hexagonal Ti2AgNiAl2 (space group P-6m2, No. 187); EAM (force field); elastic stiffness c44 12.24 GPa; Poisson's ratio ν_H in the Hill approximation 0.379; speed of sound (longitudinal, polycrystalline) 4.658 km s⁻¹; S-wave velocity of the polycrystalline material 2.054 km s⁻¹; Debye temperature derived from elastic moduli 269.0 K
trigonal Tl3ClBr2 (space group P-3m1, No. 164); MACE-MPA-0 (machine-learned potential); elastic stiffness c44 10.72 GPa; Poisson's ratio ν_H in the Hill approximation 0.360; speed of sound (longitudinal, polycrystalline) 2.070 km s⁻¹; S-wave velocity of the polycrystalline material 0.969 km s⁻¹; Debye temperature derived from elastic moduli 97.06 K
hexagonal Y3CuSi2Al3 (space group P-62m, No. 189); PET-OMAD-S (machine-learned potential); elastic stiffness c44 78.68 GPa; Poisson's ratio ν_H in the Hill approximation 0.240; speed of sound (longitudinal, polycrystalline) 5.886 km s⁻¹; S-wave velocity of the polycrystalline material 3.444 km s⁻¹; Debye temperature derived from elastic moduli 428.8 K
AgInSnO4 (space group I-4); PBEsol; elastic stiffness c44 13.40 GPa; Poisson's ratio ν_H in the Hill approximation 0.432
tetragonal Mg2ScCu (space group P4mm, No. 99); PET-OMat-S (machine-learned potential); elastic stiffness c44 43.41 GPa; Poisson's ratio ν_H in the Hill approximation 0.276; speed of sound (longitudinal, polycrystalline) 5.137 km s⁻¹; S-wave velocity of the polycrystalline material 2.857 km s⁻¹; Debye temperature derived from elastic moduli 350.2 K
hexagonal MgScRh (space group P-62m, No. 189); MACE-MPA-0 (machine-learned potential); elastic stiffness c44 47.76 GPa; Poisson's ratio ν_H in the Hill approximation 0.367; speed of sound (longitudinal, polycrystalline) 4.921 km s⁻¹; S-wave velocity of the polycrystalline material 2.257 km s⁻¹; Debye temperature derived from elastic moduli 286.4 K
BeCd2Zn5Se8 (space group R3m); MACE-MPA-0 (machine-learned potential); elastic stiffness c44 17.67 GPa; Poisson's ratio ν_H in the Hill approximation 0.323; speed of sound (longitudinal, polycrystalline) 4.047 km s⁻¹; S-wave velocity of the polycrystalline material 2.070 km s⁻¹; Debye temperature derived from elastic moduli 238.1 K
MgZn3Se4 (space group P-43m); vdW-DF3-opt2; elastic stiffness c44 32.13 GPa; Poisson's ratio ν_H in the Hill approximation 0.323; speed of sound (longitudinal, polycrystalline) 4.338 km s⁻¹; S-wave velocity of the polycrystalline material 2.220 km s⁻¹; Debye temperature derived from elastic moduli 257.8 K
LaIrZn (space group P-6m2); PBEsol; elastic stiffness c44 28.13 GPa
tetragonal LaAgGa6 (space group P4/mmm, No. 123); PET-OMAD-S (machine-learned potential); elastic stiffness c44 33.43 GPa; Poisson's ratio ν_H in the Hill approximation 0.393; speed of sound (longitudinal, polycrystalline) 3.543 km s⁻¹; S-wave velocity of the polycrystalline material 1.489 km s⁻¹; Debye temperature derived from elastic moduli 186.5 K
rhombohedral Ti3Mo2Si2C7 (space group R3m, No. 160); PBEsol; elastic stiffness c44 20.33 GPa; Poisson's ratio ν_H in the Hill approximation 0.387; speed of sound (longitudinal, polycrystalline) 7.536 km s⁻¹; S-wave velocity of the polycrystalline material 3.238 km s⁻¹; Debye temperature derived from elastic moduli 475.2 K
MoPt2Ag (space group P4/mmm); MACE-MPA-0 (machine-learned potential); elastic stiffness c44 65.66 GPa; Poisson's ratio ν_H in the Hill approximation 0.328; speed of sound (longitudinal, polycrystalline) 4.164 km s⁻¹; S-wave velocity of the polycrystalline material 2.106 km s⁻¹; Debye temperature derived from elastic moduli 278.3 K
tetragonal CaCdLaAg (space group P4mm, No. 99); PET-OMat-S (machine-learned potential); elastic stiffness c44 21.72 GPa; Poisson's ratio ν_H in the Hill approximation 0.292; speed of sound (longitudinal, polycrystalline) 3.207 km s⁻¹; S-wave velocity of the polycrystalline material 1.738 km s⁻¹; Debye temperature derived from elastic moduli 189.3 K
AlRh2Si (space group P4/mmm); MACE-MPA-0 (machine-learned potential); elastic stiffness c44 80.30 GPa; Poisson's ratio ν_H in the Hill approximation 0.361; speed of sound (longitudinal, polycrystalline) 6.044 km s⁻¹; S-wave velocity of the polycrystalline material 2.821 km s⁻¹; Debye temperature derived from elastic moduli 399.8 K
tetragonal CuIn2AsS2 (space group I-4m2, No. 119); PET-OMAD-S (machine-learned potential); elastic stiffness c44 30.03 GPa; Poisson's ratio ν_H in the Hill approximation 0.340; speed of sound (longitudinal, polycrystalline) 4.286 km s⁻¹; S-wave velocity of the polycrystalline material 2.110 km s⁻¹; Debye temperature derived from elastic moduli 247.7 K
V4AuSiC2 (space group P-6m2); PBEsol; elastic stiffness c44 105.9 GPa; Poisson's ratio ν_H in the Hill approximation 0.295; speed of sound (longitudinal, polycrystalline) 6.596 km s⁻¹; S-wave velocity of the polycrystalline material 3.555 km s⁻¹; Debye temperature derived from elastic moduli 521.8 K
tetragonal NaCaAsO4 (space group I-4, No. 82); SevenNet-0 (machine-learned potential); elastic stiffness c44 13.77 GPa; Poisson's ratio ν_H in the Hill approximation 0.344; speed of sound (longitudinal, polycrystalline) 4.555 km s⁻¹; S-wave velocity of the polycrystalline material 2.223 km s⁻¹; Debye temperature derived from elastic moduli 281.7 K
tetragonal Sc2MgSi2 (space group P4/mbm, No. 127); MACE-MPA-0 (machine-learned potential); elastic stiffness c44 81.44 GPa; Poisson's ratio ν_H in the Hill approximation 0.203; speed of sound (longitudinal, polycrystalline) 7.777 km s⁻¹; S-wave velocity of the polycrystalline material 4.746 km s⁻¹; Debye temperature derived from elastic moduli 588.1 K
Ga5P2Sb3 (space group I-4m2); PBEsol; elastic stiffness c44 44.73 GPa; Poisson's ratio ν_H in the Hill approximation 0.253; empirical Vickers hardness estimate 5.481 GPa; speed of sound (longitudinal, polycrystalline) 4.611 km s⁻¹; S-wave velocity of the polycrystalline material 2.650 km s⁻¹; Debye temperature derived from elastic moduli 299.9 K
Au4Co3 (space group I4/mmm); SevenNet-l3i5 (machine-learned potential); elastic stiffness c44 19.06 GPa; Poisson's ratio ν_H in the Hill approximation 0.428; speed of sound (longitudinal, polycrystalline) 3.764 km s⁻¹; S-wave velocity of the polycrystalline material 1.333 km s⁻¹; Debye temperature derived from elastic moduli 182.6 K
tetragonal Ti3WIn2 (space group P4/mmm, No. 123); PET-MAD-S 1.6 (machine-learned potential); elastic stiffness c44 62.41 GPa; Poisson's ratio ν_H in the Hill approximation 0.310; speed of sound (longitudinal, polycrystalline) 4.433 km s⁻¹; S-wave velocity of the polycrystalline material 2.326 km s⁻¹; Debye temperature derived from elastic moduli 295.3 K
tetragonal BaSO4 (space group I41/amd, No. 141); PET-OMat-S (machine-learned potential); elastic stiffness c44 27.68 GPa; Poisson's ratio ν_H in the Hill approximation 0.261; speed of sound (longitudinal, polycrystalline) 4.862 km s⁻¹; S-wave velocity of the polycrystalline material 2.766 km s⁻¹; Debye temperature derived from elastic moduli 357.6 K; vs measured: BaSO4 (barite, Pnma): Poisson's ratio 0.32, longitudinal speed of sound 4.49 km/s (isotropic polycrystal average), transverse speed of sound 2.27 km/s (isotropic polycrystal average)
trigonal KGeAs (space group P3m1, No. 156); PET-OMat-S (machine-learned potential); elastic stiffness c44 16.13 GPa; Poisson's ratio ν_H in the Hill approximation 0.250; speed of sound (longitudinal, polycrystalline) 3.750 km s⁻¹; S-wave velocity of the polycrystalline material 2.166 km s⁻¹; Debye temperature derived from elastic moduli 234.7 K
rhombohedral HgZn4S4Te (space group R3m, No. 160); Stillinger-Weber (force field); elastic stiffness c44 25.02 GPa; Poisson's ratio ν_H in the Hill approximation 0.348; speed of sound (longitudinal, polycrystalline) 5.223 km s⁻¹; S-wave velocity of the polycrystalline material 2.521 km s⁻¹; Debye temperature derived from elastic moduli 298.1 K